Within r2SCAN on r2SCAN+rVV10 geometries, a surface O atom (bonded to 3 La, and to N of the adsorbate; 0.6 Å above the adsorbate-free surface's top heavy atom) beside reacted NF3 (split into NO (with O from the slab, on La and O) and 3 × F (on La)) on bare hexagonal La2O3(0001) (coverage 0.83 per nm²) (remark: other products may be lower; a little less sure, as it converged slowly) is found to have a Bader charge of O with the core hole (hole charge included) of -0.49 e.

Within r2SCAN on r2SCAN+rVV10 geometries, an O atom (in FeHO; bonded to H and Fe; accepting an H bond from O) of the adsorbed product of the step O-Fe(C5H5)* + H2O → O-Fe(OH)* + CpH (earlier: FeCp2 binds at O-H and loses Cp as CpH) on α-cristobalite SiO2(101) with 4.9 single silanols per nm² (coverage 0.61 per nm²) (remark: the product may have lower forms) is found to have an initial-state Bader charge of O (no core hole) of -1.28 e, a Bader charge of O with the core hole (hole charge included) of -0.76 e and a number of electrons gained by the adsorbate on core-hole formation from Bader analysis, which overestimates the charge transfer of 0.24.

Within r2SCAN, the Al–W complex (Al_{Zr}–W_{Hf}) in ordered Hf₀.₅Zr₀.₅O₂ (space group Pc) (polar orthorhombic phase, Hf and Zr in alternate (001) planes, charge +1, atom: O with 1 W at 1.88 Å, 1 Zr at 2.11 Å and 1 Hf at 2.24 Å, 1.9 Å from the defect) is found to have a ground-state partial charge on oxygen from Bader analysis of -1.15 e and a change in O Bader charge relative to the perfect crystal of 0.19 e.

Within r2SCAN, the Lu–Si complex (Lu_{Hf}–Si_{Hf}) in monoclinic hafnium(IV) oxide (space group P2₁/c) (charge -1, atom: O with 1 Si at 1.63 Å, 1 Hf at 2.04 Å and 1 Lu at 2.25 Å, 1.6 Å from the defect) is found to have a ground-state partial charge on oxygen from Bader analysis of -1.50 e and a change in O Bader charge relative to the perfect crystal of -0.20 e.